DFT results

When rhombohedral Sc8N5 (space group R-3m) is calculated with r2SCAN meta-GGA, the r2SCAN resistivity of a square wire of width 8 nm at room temperature, including any spin-orbit correction is 36.6 μΩ cm, the Drude scattering time τ at room temperature is 15.0 fs, the phonon contribution to the resistivity at 77 K from Ziman's formula with the r2SCAN functional and any spin-orbit coupling (SOC) correction is 1.99 μΩ cm, the plasma energy ħω_p (r2SCAN) is 3.06 eV, the temperature coefficient of the phonon-limited resistivity at room temperature (r2SCAN, with any spin-orbit correction) is 0.451 % per K and the resistivity anisotropy ρ_max/ρ_min (r2SCAN, with any spin-orbit correction) is 9.85.

We ran r2SCAN meta-GGA on cubic VTc2Si (space group Fm-3m) and found that its r2SCAN resistivity of a square wire of width 8 nm at room temperature, including any spin-orbit correction is 20.8 μΩ cm, its Drude momentum relaxation time of electrons at room temperature in r2SCAN, with any spin-orbit coupling correction included is 17.6 fs, its phonon contribution to the resistivity at 77 K from Ziman's formula with the r2SCAN functional and any spin-orbit coupling (SOC) correction is 1.10 μΩ cm, its r2SCAN plasma energy including any spin-orbit correction is 4.86 eV, its temperature coefficient of the phonon-limited resistivity at room temperature (r2SCAN, with any spin-orbit correction) is 0.395 % per K and its ratio of the resistivity along the least conductive direction to that along the most conductive is 1.00.